## Ru2Si [Pnma], free-standing 0.62 nm thick (001) film, 10 atomic layers, both faces Si-terminated and cut 0.24 Å above the next Ru layer
RPBE on rescaled r²SCAN geometries results
density of states at the Fermi level: 0.714 states/(eV atom)

## PtSi [Pnma], free-standing [001] nanowire (d = 0.76 nm), wire stoichiometry Pt₉Si₉, 18 atoms in the 1D unit cell
PBEsol + non-self-consistent spin-orbit coupling on rescaled r²SCAN geometries results
remark: partly reconstructed from the ideal cut
density of states at the Fermi level: 0.249 states/(eV atom)

## W [Im3̄m], randomly distributed N interstitials, 3.0 defects per 100 lattice sites
PBEsol results
density of states at the Fermi level: 0.50 states/(eV atom)

## NiSi₂ [Fm3̄m], phosphorus atoms randomly occupying silicon lattice sites, defect-to-lattice-site ratio 5.8:100, corresponding to 9% of the silicon positions
LDA on PBEsol geometries results
density of states at the Fermi level: 0.32 states/(eV atom)

## ScSi [Cmcm], scandium atoms randomly occupying silicon lattice sites, defect-to-lattice-site ratio 6.2:100, corresponding to 12% of the silicon positions
LDA on PBEsol geometries results
density of states at the Fermi level: 0.72 states/(eV atom)

## RuAl [Pm-3m], free-standing 1.47 nm diameter [100] nanowire, 38 atoms per repeat, as Al19Ru19
PBEsol + non-self-consistent spin-orbit coupling on rescaled r²SCAN geometries results
remark: functionals differ widely on its moments
density of states at the Fermi level: 1.01 states/(eV atom)

## Al4Ca [I4/mmm], randomly placed Al vacancies, 6.0 per 100 lattice sites, or 8% of the Al sites
PBEsol results
remark: the lattice partly rebuilt itself on relaxing; a cell changed shape, which a film might not allow
density of states at the Fermi level: 0.33 states/(eV atom)

## Ru₂Al₃ [I4/mmm], vacancies created by randomly removing Al atoms, defect-to-lattice-site ratio 12.0:100, corresponding to 20% of the aluminum positions
r²SCAN on PBEsol geometries results
remark: the lattice partly rebuilt itself on relaxing; a cell changed shape, which a film might not allow; not fully relaxed
density of states at the Fermi level: 0.49 states/(eV atom)

## NbAs [I41md], free-standing 0.68 nm thick (112) film, 6 atomic layers, unlike faces with the top one Nb-terminated
PBEsol on rescaled r²SCAN geometries results
remark: functionals differ widely on its moments
density of states at the Fermi level: 1.08 states/(eV atom)

## TaP [I41md], free-standing 1.09 nm thick (112) film, 10 atomic layers, unlike faces with the top one Ta-terminated
r2SCAN results
remark: magnetic here, unlike the bulk, perhaps spuriously; functionals differ widely on its moments
density of states at the Fermi level: 0.544 states/(eV atom)

## TaSi₂ [P6₂22], vacancies created by randomly removing Si atoms, defect-to-lattice-site ratio 12.2:100, corresponding to 18% of the silicon positions
LDA on PBEsol geometries results
density of states at the Fermi level: 0.44 states/(eV atom)

## AuAl [P2₁/m], vacancies created by randomly removing Al atoms, defect-to-lattice-site ratio 6.0:100, corresponding to 12% of the aluminum positions
r²SCAN on PBEsol geometries results
remark: the perfect host distorts too; a cell changed shape, which a film might not allow
density of states at the Fermi level: 0.24 states/(eV atom)

## RhAl [Pm3̄m], free-standing [100] nanowire (d = 1.46 nm), wire stoichiometry Al₁₉Rh₁₉, 38 atoms in the 1D unit cell
PBEsol on rescaled r²SCAN geometries results
density of states at the Fermi level: 0.285 states/(eV atom)

## NiSi [Pnma], randomly distributed N interstitials, 6.2 defects per 100 lattice sites
PBEsol results
remark: a cell changed shape, which a film might not allow
density of states at the Fermi level: 0.32 states/(eV atom)

## IrAl [Pm-3m], free-standing 1.12 nm thick (111) film, 13 atomic layers, both faces Al-terminated
PBEsol + non-self-consistent spin-orbit coupling on rescaled r²SCAN geometries results
density of states at the Fermi level: 0.361 states/(eV atom)

## Os [P6₃/mmc], free-standing [21̄1̄0] nanowire (d = 0.81 nm), periodic cell containing 10 atoms
PBEsol on rescaled r²SCAN geometries results
remark: functionals differ widely on its moments; its moments gain little, and may vanish with more k-points
density of states at the Fermi level: 1.63 states/(eV atom)

## TiC [Fm3̄m], chlorine atoms randomly occupying carbon lattice sites, defect-to-lattice-site ratio 2.9:100, corresponding to 6% of the carbon positions
r²SCAN on PBEsol geometries results
density of states at the Fermi level: 0.18 states/(eV atom)

## Cu [Fm3̄m], freestanding 0.72 nm thick membrane with (100) surface orientation, made, slab of 4 atomic layers, ordered N adlayer (7.8 atoms/nm²) on the top surface
PBEsol on rescaled r²SCAN geometries results
density of states at the Fermi level (per atom of the conductor): 0.302 states/(eV atom)

## Rh [Fm3̄m], free-standing [110] nanowire (d = 0.96 nm), periodic cell containing 14 atoms
r2SCAN results
remark: magnetic here, unlike the bulk, perhaps spuriously; functionals differ widely on its moments
density of states at the Fermi level: 1.34 states/(eV atom)

## Ag [Fm3̄m], free-standing [110] nanowire (d = 1.32 nm), periodic cell containing 23 atoms
RPBE on rescaled r²SCAN geometries results
density of states at the Fermi level: 0.294 states/(eV atom)

## NbP [I41md], free-standing 0.78 nm diameter [110] nanowire, 14 atoms per repeat, as Nb7P7
PBEsol on rescaled r²SCAN geometries results
density of states at the Fermi level: 0.613 states/(eV atom)

## ZrN [Fm3̄m], free-standing [100] nanowire (d = 0.63 nm), wire stoichiometry Zr₆N₆, 12 atoms in the 1D unit cell
PBEsol on rescaled r²SCAN geometries results
density of states at the Fermi level: 0.375 states/(eV atom)

## Al₂Ca [Fd3̄m], antisite mixing between the sublattices, degree of long-range order η = 0.01, 1 for perfect order, 0 for a random alloy
r²SCAN on PBEsol geometries results
remark: the lattice partly rebuilt itself on relaxing; a cell changed shape, which a film might not allow
density of states at the Fermi level: 0.43 states/(eV atom)
energy above the perfect crystal: 0.220 eV/atom

## Co [P6₃/mmc], free-standing [21̄1̄0] nanowire (d = 0.61 nm), periodic cell containing 7 atoms
RPBE on rescaled PBEsol geometries results
density of states at the Fermi level: 1.45 states/(eV atom)

## CuAl₂ [I4/mcm], free-standing [110] nanowire (d = 0.8 nm), wire stoichiometry Al₂₀Cu₁₀, 30 atoms in the 1D unit cell
r2SCAN results
density of states at the Fermi level: 0.403 states/(eV atom)

## Ta [Im3̄m], freestanding 0.7 nm thick membrane with (110) surface orientation, made, slab of 3 atomic layers, ordered N adlayer (6.5 atoms/nm²) on the top surface
r2SCAN results
density of states at the Fermi level (per atom of the conductor): 1.14 states/(eV atom)

## Ir [Fm3̄m], freestanding 1.77 nm thick membrane with (110) surface orientation, made, 13-layer slab
RPBE on rescaled r²SCAN geometries results
density of states at the Fermi level: 1.11 states/(eV atom)

## Al3Sc [Pm-3m], free-standing 2.16 nm diameter [100] nanowire, 88 atoms per repeat, as Al66Sc22
RPBE on rescaled r²SCAN geometries results
density of states at the Fermi level: 0.384 states/(eV atom)

## Nb [Im3̄m], freestanding 0.47 nm thick membrane with (110) surface orientation, made, 2-layer slab
RPBE on rescaled r²SCAN geometries results
density of states at the Fermi level: 1.55 states/(eV atom)

## Al3Zr [I4/mmm], randomly placed Al atoms on Zr sites, D023 structure, 2.9 per 100 lattice sites, or 12% of the Zr sites
r²SCAN on PBEsol geometries results
density of states at the Fermi level: 0.28 states/(eV atom)

## RhSi [Pnma], free-standing [001] nanowire (d = 0.62 nm), wire stoichiometry Rh₇Si₇, 14 atoms in the 1D unit cell
RPBE on rescaled r²SCAN geometries results
density of states at the Fermi level: 0.217 states/(eV atom)

## Al₃Ti [I4/mmm], vacancies created by randomly removing Al atoms, D0₂₂ structure, 3.1 defects per 100 lattice sites, i.e. 4% of the Al sublattice
PBEsol results
density of states at the Fermi level: 0.54 states/(eV atom)